{"formula": "BeTe", "sg": "#216", "case": "point defect Cr_Be, site fraction 1/27", "xc": "TASK", "net magnetic moment of the simulation cell (spin only) [Bohr magnetons]": 4.011, "largest local magnetic moment (spin contribution) [Bohr magnetons]": 4.034}
{"formula": "Na2Mn3Cl8", "sg": "R-3m", "case": "F substituting for Cl (3-fold site), 1 in 16", "xc": "PBEsol", "net magnetic moment of the simulation cell (spin only) [Bohr magnetons]": 30}